An F atom (in a molecule with no bond to the surface; bonded to H; accepting 2 H bonds from O, donating an H bond to O) of intact adsorbed HF on hydroxylated α-cristobalite SiO$_2$(101) (single silanols, 4.9 OH/nm²) (coverage 0.61 per nm²) was studied in HSE06 ΔSCF on r2SCAN+rVV10 geometries (remark: not checked against measurements), where its core-level F 1s binding-energy shift (relative to F bonded to H in gaseous HF) equals -1.83 eV.
An F atom (in F4HMoO; bonded to Mo) of the adsorbed product of the step O-MoF5* + H2O → O-MoF4(OH)* + HF (earlier: MoF6 binds at O-H and loses F as HF) on α-Al$_2$O$_3$ (0001) (hydroxylated, bridging OH: 15.3 nm⁻²) (coverage 0.73 per nm²) was studied in r2SCAN ΔSCF on r2SCAN+rVV10 geometries (remark: not checked against measurements; the product may have lower forms; less sure, as electrons probably drifted into a level that the hole pulls down), where its core-level F 1s binding-energy shift (relative to F bonded to Mo in gaseous MoF6) equals -4.37 eV and its final-state (screening) part of the F 1s shift (relative to F bonded to Mo in gaseous MoF6) equals -1.06 eV.
An F atom (bonded to Si of the surface) of reacted hexafluorobutadiene (split into C4F5 (on Si) and F (on Si)) on Si(100)-(2×1), with one H on each dimer atom (coverage 0.85 per nm²) was studied in PBEsol ΔSCF on r2SCAN+rVV10 geometries (remark: not checked against measurements; other products may be lower), where its core-level F 1s binding-energy shift (relative to F bonded to C in gaseous C4F6, 1.35 Å from its heavy neighbour) equals -3.29 eV.
An F atom (bonded to Cl) of intact adsorbed ClF3 on hydroxylated monoclinic HfO2(-111), with 2.3 terminal OH and 2.3 bridging OH per nm² (coverage 0.76 per nm²) was studied in PBEsol ΔSCF on r2SCAN+rVV10 geometries (remark: not checked against measurements; partly dissociated, with a bond stretched by over 18%; at best metastable, as a reacted form is lower; less sure, as electrons probably drifted into a level that the hole pulls down), where its core-level F 1s binding-energy shift (relative to F bonded to Cl in gaseous ClF3, 1.61 Å from its heavy neighbour) equals -5.47 eV.
An F atom (bonded to Hf, and to Ru of the surface; one of 2 alike) of intact adsorbed HfF4 on (0001) face of ruthenium with 25% of its hcp hollows filled by oxygen in a 2×2 superstructure (coverage 0.99 per nm²) was studied in RPBE ΔSCF on r2SCAN+rVV10 geometries (remark: not checked against measurements), where its core-level F 1s binding-energy shift (relative to F bonded to Hf in gaseous HfF4, after adding the adsorbate-free surface's work function) equals -3.43 eV.